Calculated properties

HSE run on Pd₃In (Pm3̄m, no. 221) finished: volume = 16 Å³ per atom
GGA-PBEsol run on Rb₂Al₂AsP (P2/m, no. 10), 1 + 1 superlattice finished: volume = 26 Å³ per atom
r²SCAN+rVV10 run on MgZnS₂ (P3m1, no. 156), 2 + 2 superlattice finished: volume = 21 Å³ per atom
PET-OMat-S (machine-learned potential) run on Li₂LaBiSe₄ (P2/m, no. 10) finished: volume = 25 Å³ per atom